HSE06 gives C15H11N3O6 (P-1) a theoretical electronic band gap of 3.72 eV. r²SCAN+U shifted to the HSE06 gap predicts that BiCrSnO6 (P42nm) has a theoretical absorption onset energy minus bandgap of 0.79 eV, a direct absorption edge (α = 10 μm⁻¹) of 3.50 eV, an optical absorption coefficient for vertical transitions at a wavelength of 589 nm of 0.098 per μm and an ideal solar cell efficiency for a 0.5 μm thick absorber with direct absorption only of 9.5 %. r²SCAN+U gives AgNiAuF6 (P-31c) a B/G of 3.98, a longitudinal sound velocity vL of 3.44 km s⁻¹, a transverse wave speed cT of 1.49 km s⁻¹, a Debye sound velocity vD of 1.68 km s⁻¹, a Debye temperature θD of 207 K and a κL,min of 0.61 W/m·K. r²SCAN+rVV10 gives Au(O2)F4 (P-1) a Nv at 300 K of 2.8e+20 cm⁻³, a separation of the two highest valence bands in the VBM spin channel of 0.08 eV and an energy separation between the spin-up and spin-down valence-band maxima of 0.10 eV.